According to DFT-r2SCAN, Y6Ru5Zn (Cmmm) has a dip position in the reflection spectrum of 450 nm and a R_min at the reflectivity dip of 38 %.
According to r2SCAN+rVV10, C8H14CuN4O8 (P2_1/c) has an electron DOS effective mass of 10 m_e, an electron effective density of states (Nc) at 300 K of 8.4e+20 cm⁻³, an energy offset of the next same-spin conduction band of 0.00 eV, a spin splitting between the conduction band edges of 1.54 eV, a hole effective mass of 42 m_e and a m_dh* of 11 m_e.
At the r2SCAN+rVV10 level, CsGaPu2Cl8 (P2/m) shows a distance to the convex hull of 112 meV atom⁻¹, a cohesive energy per atom of 3.95 eV/atom, a ρ of 4.67 g/cm^3 and a formation energy with SOC of -2.119 eV/atom.
According to DFT-r2SCAN, K4NaMg3F12 (Im-3m) has a V_zz(K) of -0.13 ×10²¹ V/m², an asymmetry parameter of the electric field gradient at K of 0.00, an absolute value of the nuclear quadrupole coupling constant of potassium of 0.188 MHz, a highest pure quadrupole resonance frequency of potassium of 0.094 MHz, a V_zz(Na) of 0.00 ×10²¹ V/m² and a V_zz(Mg) of -2.12 ×10²¹ V/m².
According to r2SCAN+rVV10, TlPb8O4Br9 (P4/n) has an average Bader volume of Tl of 31.7 Å3, an average Bader volume of Pb of 25.5 Å3, an average Bader volume of O of 13.2 Å3 and an average Bader volume of Br of 35.6 Å3.
According to DFT-r2SCAN, Mo2Co5Rh (Amm2) has a volume dependence of the magnetic moment, ∂ln m/∂ln V of 2.38 and an inverse volume compressibility of 231 GPa.
According to DFT-r2SCAN, Ca2PdCu3P4 (P-4m2) has a DOS at the Fermi level of 0.37 per eV per atom.
According to DFT-r2SCAN, CaPd5 (P6/mmm) has a DOS at the Fermi level of 0.89 per eV per atom.
At the r2SCAN+rVV10 level, C8H13NO6 (P21) shows a modulus of elasticity in shear of 7.3 GPa, a modulus of elasticity in tension of 19.1 GPa, a Poisson ratio of 0.31, a ρ of 1.68 g/cm^3, an inverse volume compressibility of 15.9 GPa and a universal anisotropy index A^U of 1.3.
At the r2SCAN+rVV10 level, C5H3Cl2NS5 (P-1) shows a shortest C–H distance of 1.09 Å, a shortest C–N distance of 1.37 Å, a smallest carbon–carbon separation d_min of 1.38 Å, a shortest C–Cl distance of 1.69 Å, a shortest C–S distance of 1.73 Å and a smallest sulfur–sulfur separation d_min of 2.05 Å.
According to DFT-r2SCAN, SrPt2Au3 (P6/mmm) has a modulus of elasticity in shear of 45.2 GPa, a modulus of elasticity in tension of 121 GPa, a Poisson ratio of 0.34, a ρ of 14.6 g/cm^3, an inverse volume compressibility of 126 GPa and a universal anisotropy index A^U of 0.19.
At the r2SCAN+rVV10 level, K2S (P63/mmc) shows a mean Bader effective charge Q_B of K of 0.77 e and a mean Bader effective charge Q_B of S of -1.54 e.
According to r2SCAN+rVV10, CaCrC (P4/nmm) has a mean Bader effective charge Q_B of Ca of 1.09 e, a mean Bader effective charge Q_B of Cr of 0.87 e and a mean Bader effective charge Q_B of C of -1.96 e.
At the DFT-r2SCAN level, CoNi2 (Pm) shows an elastic stiffness C11 of 354 GPa, an elastic stiffness C12 of 167 GPa, an elastic stiffness C13 of 132 GPa, an elastic stiffness C22 of 367 GPa, an elastic stiffness C23 of 141 GPa and an elastic stiffness C33 of 389 GPa.
At the DFT-r2SCAN level, Ti2Ni3PdAl2 (P-4m2) shows a 3d-projected local density of states at the Fermi level per eV per titanium atom of 1.28, a 3d-projected local density of states at the Fermi level per eV per nickel atom of 0.81, a 4d-projected local density of states at the Fermi level per eV per palladium atom of 0.36 and a 3p-projected local density of states at the Fermi level per eV per aluminum atom of 0.37.
According to r2SCAN+rVV10, C30H15IN9 (P1) has a mean Bader effective charge Q_B of C of 0.31 e, a mean Bader effective charge Q_B of H of 0.11 e, a mean Bader effective charge Q_B of N of -1.27 e and a mean Bader effective charge Q_B of I of 0.25 e.
At the DFT-r2SCAN level, W2C (P-31m) shows an elastic stiffness C11 of 557 GPa, an elastic stiffness C12 of 212 GPa, an elastic stiffness C13 of 279 GPa, an elastic stiffness C33 of 538 GPa, an elastic stiffness C44 of 207 GPa and an elastic stiffness C15 of -7.7 GPa.
At the DFT-r2SCAN level, Ru3Ir7 (C2/m) shows an interband ε_2 at 3 eV of 21 and an interband ε_2 at 5 eV of 6.4.
At the DFT-r2SCAN level, Sr2(CN2)BrCl (Cm) shows a mean Bader effective charge Q_B of Sr of 1.63 e, a mean Bader effective charge Q_B of C of 1.72 e, a mean Bader effective charge Q_B of N of -1.67 e, a mean Bader effective charge Q_B of Br of -0.79 e and a mean Bader effective charge Q_B of Cl of -0.84 e.
According to r2SCAN+rVV10, TiMo2Se2S4 (P3m1) has a theoretical bandgap of 0.00 eV.
According to DFT-r2SCAN, ScZr4Pd5 (P4/mmm) has a dip position in the reflection spectrum of 420 nm and a R_min at the reflectivity dip of 25 %.
At the DFT-r2SCAN level, Ta2NbC2 (C2/c) shows an interband ε_2 at 3 eV of 15 and an interband ε_2 at 5 eV of 12.
At the DFT-r2SCAN level, Ca2Au9Ga3 (C222) shows an average Bader volume of Ca of 13.1 Å3, an average Bader volume of Au of 21.9 Å3 and an average Bader volume of Ga of 13.6 Å3.
At the r2SCAN+U level, TlAgPuCl5 (C2/c) shows a distance to the convex hull of 53 meV atom⁻¹ and a ρ of 4.92 g/cm^3.